Calculated properties

According to RPBE//rev-vdW-DF2, the reaction PO* → O* + P* on Al/Sc-terminated Al3Sc(111) (remark: not checked against measurements) has a ΔrE for separately adsorbed species of -1.98 eV.

According to optB88-vdW//rev-vdW-DF2, the bond-breaking step that turns adsorbed CH3CHO into adsorbed CH3CO plus hydrogen adatom on Al/Rh-terminated RhAl(110) (remark: not checked against measurements) has a ΔrE for separately adsorbed species of -0.39 eV.

According to optB88-vdW//rev-vdW-DF2, MoOCl2* dissociation to MoCl2* and O* on the Mo/N termination of β-Mo2N(001) (remark: this method puts whole depositions too far uphill) has a ΔrE for separately adsorbed species of 0.38 eV.

According to rev-vdW-DF2, the dissociation of adsorbed Co(CH3C(O)CHC(CH2)O)(acac) into Co(acac)* and CH3C(O)CHC(CH2)O* on Co(0001) (acac: acetylacetonate) (remark: this method puts whole depositions too far uphill) has a ΔrE for separately adsorbed species of 0.42 eV.

At the rev-vdW-DF2//r²SCAN+rVV10 level, the etch step (*Si)GeCl3 → *SiCl + GeCl2(g) (GeCl2 leaving) on slab of Si(111) whose top-layer atoms are each capped with one H (periodic slab with a lateral area of 1.15 nm²) (remark: not checked against measurements) shows a reaction energy (to the adsorbed products, before desorption) of 0.21 eV.

According to RPBE//rev-vdW-DF2, the reaction NH3* → NH2* + H* on Mo(110) precovered with 1.1 PhEt per nm² (1.75 nm² cell, PhEt: ethylbenzene) (remark: not checked against measurements) has a ΔrE for separately adsorbed species of -0.68 eV.

At the HSE06-D3(BJ)//r²SCAN+rVV10 level, the reaction GaCl3(g) → GaCl2* + Cl* (dissociative adsorption) at the two atoms of one dimer (bare Ge and bare Ge) on Ge(001)-(2×1) with all other surface sites capped by H (2.56 nm² slab cell) (remark: not checked against measurements) shows a reaction energy at the most stable site found, from separated reactants to product of -2.28 eV.

At the rev-vdW-DF2//r²SCAN+rVV10 level, the reaction [C2H5O]* + MoCl5 → Cl* + [C2H5O]MoCl4 at a full inhibitor layer of ethanol (bound by EtOH → C2H5O* + ½ H2; 6.7 per nm²) on bare tungsten(110) (lateral cell area: 1.48 nm²) (remark: not checked against measurements; other bonds change too; the separated products may be too high) shows a reaction energy including product desorption, relative to the separated reactants of -0.53 eV.

According to r²SCAN+rVV10//rev-vdW-DF2, the bond-breaking step that turns adsorbed HCN into adsorbed CN plus hydrogen adatom on Al/Co-terminated CoAl(110) (remark: not checked against measurements; the slab's lower magnetic state isn't used) has a ΔrE for separately adsorbed species of -0.03 eV.

At the optB88-vdW//rev-vdW-DF2 level, the bond-breaking step that turns adsorbed Ti(NH)F2 into adsorbed Ti(NH)F plus fluorine adatom on N/Ti-terminated TiN(100) (remark: this method puts whole depositions too far uphill) shows a ΔrE for separately adsorbed species of 0.81 eV.

According to rev-vdW-DF2//r²SCAN+rVV10, the reaction Ru(dmbd)(CO)3 → Ru(dmbd)(CO)2* + CO (Ru(dmbd)(CO)3 = tricarbonyl(2,3-dimethylbutadiene)ruthenium) on amorphous MoO3 with 4.1 OH/nm² (model of the native oxide on Mo) (lateral cell area: 1.46 nm²) (remark: not checked against measurements; one patch of a glass that a learned potential made) has an adsorbed-product state energy with respect to the isolated reactants of 0.03 eV, a reaction energy including product desorption, relative to the separated reactants of 0.21 eV and an E_des of the gaseous product of 0.18 eV.

At the r²SCAN+rVV10//rev-vdW-DF2 level, the reaction OSiO* → SiO* + O* on Ir(111) (remark: not checked against measurements) shows a ΔrE for separately adsorbed species of 0.31 eV.